{"compound": "hafnium carbide Hf8C5", "space_group": "R-3m, no. 166", "system": "lattice parameters set to Ti8C5 values", "method": "r²SCAN", "remark": "doubtful: the average over energy may be far from the value at the Fermi level itself, and can even change the other way", "density of states within about 0.4 eV of the Fermi energy [states/eV per atom]": 0.323}
{"compound": "titanium molybdenum tin selenide TiMo2SnSe8", "space_group": "C2/m, no. 12", "method": "r2SCAN+SOC", "density of states within about 0.4 eV of the Fermi energy [states/eV per atom]": 0.469}
{"compound": "FeZrN2Cl", "space_group": "F222", "method": "GGA-PBEsol", "remark": "doubtful", "density of states within about 0.4 eV of the Fermi energy [states/eV per atom]": 0.441}
{"compound": "Ru2Ta4C3N3", "space_group": "P-62m, no. 189", "method": "GGA-PBE", "remark": "doubtful", "density of states within about 0.4 eV of the Fermi energy [states/eV per atom]": 0.553}